{"compound": "ordered In0.5Al0.5N", "space_group": "P3m1, no. 156", "method": "HSE06@PBE", "theoretical minimum vertical band gap [eV]": 2.037, "experiment": "In0.5Al0.5N (alloy, wurtzite, P63mc): optical gap 2.56 eV (film, sputtered on sapphire, degenerate n-type 10^20-10^21 cm-3, Burstein-Moss shifted)"}